First-principles data

Mn$_5$Rh [Amm2] was studied in r²SCAN, where its density of states within about 0.2 eV of the Fermi level equals 1.187 states/eV per atom.